Within r2SCAN meta-GGA, TiRe₃Pd₁₀Cu₂ intermetallic (Pmmm) is found to have a density of electronic states g(E) within roughly 0.4 eV on either side of the Fermi level of 0.738 states/eV per atom, a spin polarization near EF of 15.17 % and a largest atomic spin magnetic moment of 2.708 μ_B.
Within HSE06 hybrid DFT, Cu₃AgZn₂Zr₂Se₈ (C2) is found to have a calculated band-gap energy of 1.7 eV.
Within DFT (PBEsol), TaTiNb5Pd (Immm) is found to have a calculated band-gap energy of 0.0 eV.
A (001) slab of Ca₂WO₅ (calcium tungsten oxide) (C2) (21.5 Å thick) was studied in BEEF-vdW (remark: doubtful: it includes the strain energy of another functional's geometry), where its surface formation energy equals 0.7 J/m2.
A (11-20) film of KZnP (about 10 Å thick (on the ordered crystal's own axes), with Cs for the outermost K) was studied in DFT (PBEsol), where its average distance from each atom to its closest neighbor equals 2.585 Å, its thickness excluding van der Waals radii equals 9.464 Å and its nearest-neighbour separation between a substitutional atom and the host film equals 3.430 Å.
A neutral Ga interstitial in Ga3Al5P7As (R3m) (48-atom cell) was studied in r2SCAN meta-GGA, where its maximum host-atom displacement Δr_max equals 0.242 Å.
Within MACE-MPA-0 (machine-learned potential), YSO(110) surface (Cmce) (10.2 Å thick) is found to have a surface formation energy of 0.9 J/m2.
MgNi₃F₈ (magnesium nickel fluoride) (R3̄m) was studied in r2SCAN+rVV10 (remark: doubtful), where its electron effective mass equals 4.93 m₀.
A Bi_{S} center in Ga₂S₂Te (I4₁md) (1 out of 16) was studied in DFT-LDA (remark: doubtful: the moment doesn't fit the electron count, so bands are partly filled on this k-mesh), where its calculated largest gap near EF equals 1.232 eV and its calculated ε(lowest unoccupied) − ε(highest occupied) equals 0.041 eV.
Within r2SCAN meta-GGA, a (010) slab of SrZrO₃ (strontium zirconate) (C2/c) (10.0 Å thick) is found to have an E_vac − E_CBM of 1.3 eV.
Within DFT (PBEsol), a S_{N} center (site 4 of 5) in Nb₄V₂CN₅ (P3m1) (1 out of 20) is found to have a density of electronic states g(E) within roughly 0.4 eV on either side of the Fermi level of 0.382 states/eV per atom.
Within HSEsol, a (112̄0) slab of VMoC (vanadium molybdenum carbide) (P3m1) (5.9 Å thick) (remark: doubtful: it includes the strain energy of another functional's geometry) is found to have a surface formation energy of 3.9 J/m2.
Within DFT (PBEsol), the (001) surface of ZrTiO4 (C2/m) (7.2 Å film) is found to have an E_vac − E_CBM of 3.3 eV.
Within r2SCAN meta-GGA, Ag substituting for Mg in BaCa2Mg2Sn2 (R-3m) (1 in 8) is found to have a density of electronic states g(E) within roughly 0.4 eV on either side of the Fermi level of 0.186 states/eV per atom.
Within r2SCAN+D3(BJ), a two-dimensional crystal of NiTe (nickel(II) telluride) (R3m) (layer count 3) is found to have a work function Φ of 4.7 eV.
Within HSE06 hybrid DFT, the (10-10) surface of Ni5Al (P-62m) (7.4 Å film) (remark: doubtful: it includes the strain energy of another functional's geometry) is found to have a surface formation energy of 1.7 J/m2.